DFT results

We ran r²SCAN on Pd2Ni2Ti2ZrAs4 (#6) and found that its electron occupation of the 4d subshell per zirconium atom is 3.2, its mean energy of the filled zirconium 4d states measured from the Fermi level is -3.10 eV, its electron occupation of the 3d subshell per titanium atom is 2.9, its mean energy of the filled titanium 3d states measured from the Fermi level is -2.26 eV, its electron occupation of the 3d subshell per nickel atom is 8.9 and its mean energy of the filled nickel 3d states measured from the Fermi level is -2.40 eV.
When Ga2AlN3 (gallium aluminum nitride) (#44) is calculated with r²SCAN, the electron occupation of the 2p subshell per nitrogen atom is 4.4 and the occupied N 2p band center relative to the valence band maximum is -2.61 eV.
We ran r²SCAN+rVV10 on AcBiOSe2 (P4/nmm) and found that its electron occupation of the 5f subshell per actinium atom is 0.4, its occupied Ac 5f band center relative to the valence band maximum is -1.63 eV, its electron occupation of the 2p subshell per oxygen atom is 4.6, its occupied O 2p band center relative to the valence band maximum is -1.85 eV, its electron occupation of the 4p subshell per selenium atom is 4.5 and its occupied Se 4p band center relative to the valence band maximum is -1.66 eV.
When Ca2FeO4 (calcium iron oxide) (#64) is calculated with r²SCAN+U, the electron occupation of the 3d subshell per iron atom is 5.6, the mean energy of the filled iron 3d states measured from the Fermi level is -6.40 eV, the electron occupation of the 2p subshell per oxygen atom is 5.2 and the mean energy of the filled oxygen 2p states measured from the Fermi level is -2.98 eV.
We ran r²SCAN on CaGeS2 (#26) and found that its electron occupation of the 4s subshell per germanium atom is 1.7, its occupied Ge 4s band center relative to the valence band maximum is -7.23 eV, its electron occupation of the 4p subshell per germanium atom is 2.2, its electron occupation of the 3p subshell per sulfur atom is 4.9 and its occupied S 3p band center relative to the valence band maximum is -3.05 eV.
We ran r²SCAN on La3(BO3)S3 (P-1) and found that its electron occupation of the 2p subshell per oxygen atom is 4.8, its occupied O 2p band center relative to the valence band maximum is -3.99 eV, its electron occupation of the 3p subshell per sulfur atom is 4.7 and its occupied S 3p band center relative to the valence band maximum is -1.45 eV.
When CsClO3 (R3m) is calculated with r²SCAN, the electron occupation of the 5p subshell per cesium atom is 6.0, the occupied Cs 5p band center relative to the valence band maximum is -5.86 eV, the electron occupation of the 3p subshell per chlorine atom is 2.4, the occupied Cl 3p band center relative to the valence band maximum is -6.64 eV, the electron occupation of the 2p subshell per oxygen atom is 4.8 and the occupied O 2p band center relative to the valence band maximum is -2.58 eV.
We ran r²SCAN+rVV10 on Rb3CmAt6 (#5) and found that its electron occupation of the 4p subshell per rubidium atom is 6.0, its occupied Rb 4p band center relative to the valence band maximum is -10.17 eV, its per-atom curium 6d orbital population (occupied states) is 1.8, its occupied Cm 6d band center relative to the VBM is -2.12 eV, its per-atom curium 5f orbital population (occupied states) is 7.1 and its occupied Cm 5f band center relative to the VBM is -2.74 eV.
We ran r²SCAN on Gd3Co2Ge4 (C2/m) and found that its electron occupation of the 5d subshell per gadolinium atom is 2.3, its mean energy of the filled gadolinium 5d states measured from the Fermi level is -2.62 eV, its electron occupation of the 4f subshell per gadolinium atom is 7.0, its mean energy of the filled gadolinium 4f states measured from the Fermi level is -5.17 eV, its electron occupation of the 3d subshell per cobalt atom is 7.9 and its mean energy of the filled cobalt 3d states measured from the Fermi level is -2.09 eV.
We ran r²SCAN on NbNiRhGa (I-4m2) and found that its electron occupation of the 4d subshell per niobium atom is 4.2, its mean energy of the filled niobium 4d states measured from the Fermi level is -3.13 eV, its electron occupation of the 3d subshell per nickel atom is 8.8, its mean energy of the filled nickel 3d states measured from the Fermi level is -2.41 eV, its electron occupation of the 4d subshell per rhodium atom is 8.2 and its mean energy of the filled rhodium 4d states measured from the Fermi level is -3.36 eV.
When C5H9N3O (#14) is calculated with r²SCAN+rVV10, the electron occupation of the 2p subshell per nitrogen atom is 3.6 and the occupied N 2p band center relative to the valence band maximum is -5.12 eV.
We ran r²SCAN+rVV10 on CsRaPSe4 (P21/m) and found that its electron occupation of the 5p subshell per cesium atom is 6.0, its occupied Cs 5p band center relative to the valence band maximum is -7.86 eV, its electron occupation of the 3p subshell per phosphorus atom is 3.0, its electron occupation of the 4p subshell per selenium atom is 4.8 and its occupied Se 4p band center relative to the valence band maximum is -1.75 eV.